Simulation summary

* arsenopyrite-type FeAsSe: r2SCAN+rVV10 bulk modulus B0 141 GPa
* Al5 Fe1 Ir4 (space group P4/mmm): r²SCAN bulk modulus B0 243 GPa
* ordered MgSnAs1.5P0.5 (space group C2): r²SCAN bulk modulus B0 56 GPa
* Bi2 O5 Rb2 (space group P4/mmm): r2SCAN+rVV10 bulk modulus B0 71 GPa
* La2S3 (lanthanum sulfide) (space group P2_1/m): r²SCAN bulk modulus B0 64 GPa
* Mn1 Ru3 (space group P6_3/mmc): r²SCAN bulk modulus B0 235 GPa
* Ba1 H2 Ni3 O10 V2 (space group R-3m): r2SCAN+U bulk modulus B0 102 GPa
* B1 thorium monocarbide: r²SCAN bulk modulus B0 139 GPa; vs observed: bulk modulus = 109 GPa
* Cs2 Se3 Zr1 (space group Cmcm): r²SCAN bulk modulus B0 21 GPa
* N4 Y1 Zr3 (space group Cmmm): r²SCAN bulk modulus B0 239 GPa
* Ba3 Cu1 Zn3 (space group Imm2): r²SCAN bulk modulus B0 22 GPa
* Sb1 Se3 Y1 (space group P2_1/m): r2SCAN+rVV10 bulk modulus B0 32 GPa